DFT results

r2SCAN + T-matrix and Boltzmann transport predicts that the point defect Ba_Al in wurtzite AlN (P6_3mc) (charge -1, no free-carrier scattering, 1e20 defects/cm³) (remark: this method missed its lab check on dopants that give free carriers; the defect's scattering is probably a little low) has an average defect scattering rate of 2 THz phonons from the force-constant difference alone of 1.7 ns⁻¹, an average defect scattering rate of 3 THz phonons from the force-constant difference alone of 15 ns⁻¹, an average defect scattering rate of 4 THz phonons from the force-constant difference alone of 150 ns⁻¹, an average defect scattering rate of 6 THz phonons from the force-constant difference alone of 190 ns⁻¹, an average defect scattering rate of 8 THz phonons from the force-constant difference alone of 130 ns⁻¹ and an average defect scattering rate of 12 THz phonons from the force-constant difference alone of 77 ns⁻¹.
r2SCAN ΔSCF on r2SCAN+rVV10 geometries gives an N atom (in C9H24HfN3; bonded to 2 C and Hf; accepting an H bond from O) of the adsorbed product of the step O-H* + Hf(NEtMe)4 → O-Hf(NEtMe)3* + HNEtMe on OH-terminated bixbyite In2O3(111) with a bridging OH density of 3.4 nm⁻² (coverage 0.56 per nm²) (remark: its lab check passed, but had no case like this; the product may have lower forms; less sure, as electrons probably drifted into a level that the hole pulls down) an EB(N 1s) (adsorbate-free surface E_vac = 0, calibrated to one experimental line) of 401.87 eV.
r2SCAN+rVV10//rev-vdW-DF2 gives CH3CO(a) → CH3C(a) + O(a) on the W(110) facet (remark: not checked against measurements) a surface reaction energy ΔE, each adsorbate in its own cell of -2.01 eV.
one-shot HSE06 on r2SCAN+rVV10 orbitals and geometries predicts that a polar o-phase (Pca21) ZrO2 (011) film with 6 layers of metal ions and vacuum on both sides (polar axis c, with 1 × (F⁻ added on the positive face and O replaced by F on the negative face) per 38 Å² cell) (remark: not checked against measurements; the k-mesh can miss a band edge) has an ionization potential E_vac − E_VBM at the positively polarized surface of 8.91 eV, an ionization energy (IE) at the face with negative polarization charge of 7.05 eV, an electron affinity of the positive polar surface of 3.73 eV, an EA (negative polar face) of 1.87 eV and a calculated band gap (counting any surface states) of 5.18 eV.
PBEsol predicts that the point defect Cl_C in rock salt TiC (Fm-3m) (remark: not checked against measurements) has a ΔE^f (hydrostatic, ΔV/V0 = -1.5%) of 248 meV, a ΔE^f (hydrostatic, ΔV/V0 = +1.5%) of -243 meV, an E_f(ε) − E_f(0) for biaxial strain ε = -2% in the (001) plane of 554 meV, an E_f(ε) − E_f(0) for biaxial strain ε = +2% in the (001) plane of -463 meV, a change in defect formation energy at -1% strain under uniaxial stress along [100] of 111 meV and a change in defect formation energy at +1% strain under uniaxial stress along [100] of -98 meV.
scalar-relativistic r2SCAN predicts that the xenon–mercury neutral-atom pair in isolation (lowest electronic state found, head-on collision, by centre-of-mass energy) (remark: not checked against measurements) has a turning-point distance for a collision energy of 1000 eV of 0.784 Å and a turning-point distance for a collision energy of 3000 eV of 0.575 Å.
a collision-limit estimate on ωB97M-V//PBE0-D3(BJ) gives the gas-phase reaction SiH3(OEt) → SiH2(OEt) + H (remark: not checked against measurements) a log₁₀ of the upper-bound high-pressure-limit rate coefficient in s⁻¹ at 200 °C of -25.9, a log₁₀ of the upper-bound high-pressure-limit rate coefficient in s⁻¹ at 300 °C of -18.3 and a log₁₀ of the upper-bound high-pressure-limit rate coefficient in s⁻¹ at 400 °C of -13.0.
PBE0-D3(BJ) gives the gas-phase reaction Nb(SiH3)F4 → NbF4 + SiH3 (remark: not checked against measurements) a bond-breaking enthalpy at 298 K of 170.3 kJ mol⁻¹ and a ΔS_rxn at 298 K and 1 bar of 144 J/(mol K).
r2SCAN+rVV10 gives the reaction Si-O + NH3 → Si-NH2 + H-O of one molecule with one Si-O bond in Si22C22O33H66 model of organosilicate glass (SiCOH) with a methyl-to-silicon ratio of 1 (at one 1.62 Å bond picked as typical, with the attacked Si bonded to 3 O and 1 C, and the leaving O to 2 Si at an angle of 150° to the bond) (remark: the glass is a bond-switching model) a calculated E_LUMO − E_HOMO at Γ for the starting cell without the molecule of 5.89 eV, a calculated Γ-point electronic gap of the cell in the initial state (molecule in place, not yet reacted) of 5.19 eV, a calculated Eg (Γ point, TS) of 5.03 eV and a calculated product-state energy gap of the cell at the Gamma point of 5.13 eV.
scalar-relativistic ωB97M-V predicts that an isolated pair of neutral Cr and Ru atoms (lowest electronic state found, classical scattering by the repulsive part of the potential, by centre-of-mass energy) (remark: not checked against measurements) has a MTCS at 100 eV of 3.57 Å², a MTCS at 300 eV of 2.34 Å², a MTCS at 1000 eV of 1.35 Å² and a MTCS at 3000 eV of 0.708 Å².
ωB97X-D3(BJ) predicts that gaseous GaCl2(dmae) (name: dichloro(2-dimethylaminoethoxo)gallium) has a distance from the gallium centre to a ligand chlorine atom of 2.159 Å, a d(Ga–O) of 1.818 Å, a d(Ga–N) of 2.065 Å, a θ_Cl-Ga-Cl of 114 °, a minimum bond angle θ(Cl–Ga–N) of 106 ° and a largest Cl–Ga–N bond angle of 108 °.
r2SCAN+rVV10 predicts that Ti-doped m-ZrO2 (P21/c), 6.25 cat% Ti (clamped to the polar phase's (111) plane at +3% biaxial strain, in its own lowest orientation, one quasi-random Zr30Ti2O64 cell) has a V/N_cation of 34.06 Å^3 and a mean in-plane stress (tensile positive) of 0.9 GPa.
harmonic transition-state theory on r2SCAN+rVV10//rev-vdW-DF2 predicts that CH3CH* dissociation into CH3C* and H* on the Si-terminated C49-TiSi2(021) surface (a < c < b) (remark: the same calculation in rev-vdW-DF2 missed its lab check on barriers) has a log₁₀ of the forward rate constant kf (s⁻¹) at 200 °C of 6.3, a log₁₀ of the forward rate constant kf (s⁻¹) at 300 °C of 7.5, a log₁₀ of the forward rate constant kf (s⁻¹) at 400 °C of 8.3 and a log10(k_rev/s⁻¹) at 300 °C, per site at unit coverages of 2.7.
scalar-relativistic Hartree-Fock predicts that the zirconium–iodine neutral-atom pair in isolation (lowest electronic state found, relative to the separate atoms) (remark: not checked against measurements) has an interatomic potential at 2.4 Å of -1.747 eV.
LAK + Boltzmann transport with a constant relaxation time gives GaPdSc (Pnma) (r2SCAN structure, axes b < a < c) (remark: the same calculation in r2SCAN missed its lab check on Hall coefficients for a constant mean free path; a component's sign depends on the scattering that is assumed; so anisotropic that a polycrystal's value can lie far from the mean) an ordinary low-field Hall coefficient RH for B ∥ a at 295 K (negative for electrons) of 5.14 ×10⁻¹⁰ m³/C, a low-field Hall coefficient R0 for H ∥ b at T = 295 K of 1.18 ×10⁻¹⁰ m³/C, a low-field ordinary Hall coeff. (295 K, B ∥ c, n-type negative) of 0.764 ×10⁻¹⁰ m³/C and a low-field ordinary Hall constant at 295 K, averaged over field directions (positive if hole-like) of 2.36 ×10⁻¹⁰ m³/C.
r2SCAN gives interstitial Ti at the 90° Shockley partial in Si (Fd-3m) (Burgers vector 1/6⟨112⟩, line along ⟨110⟩, glide plane (111), core structure: glide set, with the double-period reconstruction, one defect per 15.4 Å of line) (remark: this method missed its lab check) a defect–dislocation binding energy for q = +1, positive for attraction of 0.42 eV.